First-principles data

Calculations on Ti2Cr2ZnSi7 [C2/c] with r2SCAN yield a mean atomic volume of 13.2 Å³ per atom.

Calculations on tetragonal BaThSbS [P4/nmm, No. 129] with r2SCAN+rVV10 yield a mean atomic volume of 32.2 Å³ per atom.